Simulation summary

We ran transition-state theory on HSE06-D3(BJ) on r2SCAN+rVV10 geometries on a single H2O molecule on free-standing 1L h-BN with a triangular N-centred four-atom vacancy whose 6 edge atoms are replaced by O (remark: not checked against measurements; rough, by a factor of ten or more; no tunnelling) and found that its log10 k (through-sheet barrier-crossing rate k in s⁻¹ per opening, from gas at 1 bar, 25 °C) is -5.3 and its log10 k (through-sheet barrier-crossing rate k in s⁻¹ per opening, from gas at 1 bar, 400 °C) is 0.2.
We ran r2SCAN+rVV10//rev-vdW-DF2 on the surface reaction HN(CH3)2* → N(CH3)2* + H* on the Si-terminated IrSi(011) surface (axes b < a < c) (remark: the same calculation in rev-vdW-DF2 missed its lab check) and found that its forward activation barrier from the adsorbed reactant is 0.82 eV and its TS energy vs. gas-phase reactant is -1.16 eV.
When the reaction Cl* + H* → HCl(g) (recombinative desorption; both atoms leave one Ge atom) with both atoms from the first of two neighbouring top atoms that aren't dimerised (GeH-Cl and SnH-H) on otherwise H-covered Ge(001) with a (2×1) reconstruction (in-plane supercell area 2.56 nm²) is calculated with transition-state theory on RPBE//r2SCAN+rVV10 (remark: r2SCAN+rVV10 missed its lab check on barriers), the log10 k (k in s⁻¹) at 300 °C is 0.2, the log10 k (k in s⁻¹) at 400 °C is 2.2 and the log10 k (k in s⁻¹) at 500 °C is 3.7.
When the reaction O-H* + Si2Cl6 → O-Si(SiCl3)Cl2* + HCl (first ligand exchange; SiCl3 = trichlorosilyl) on hydroxylated α-Al2O3(0001) with 15.3 bridging OH/nm² (in-plane supercell area 1.37 nm²) is calculated with ωB97M-V//r2SCAN+rVV10 (remark: r2SCAN+rVV10 missed its lab check on barriers), the E_TS relative to separated reactants is 0.12 eV.